{"compound": "Ca2GaAlO5", "space_group": "Ima2", "method": "r²SCAN", "ΔHf [eV atom⁻¹]": -2.98}